Computed values

1. LaSb(100) contact on SnO2(110): r²SCAN+rVV10 with HSE06 band edges (remark: this method failed a lab check: a barrier's change between two metals on one substrate) electron barrier -0.210 eV, hole barrier 3.06 eV